amorphous phase of GeS$_{2}$, reaction S-S + HBr → S-Br + H-S of one molecule with one S-S bond, at one 2.06 Å bond picked as typical, with the attacked S bonded to 1 S and 1 Ge, and the leaving S to 1 S and 1 Ge at an angle of 94° to the bond, before the molecule comes | r²SCAN+rVV10 (remark: a learned potential made the glass) | partial charge of the attacked sulfur from Bader analysis: -0.33 e | Bader charge on the leaving S atom: -0.32 e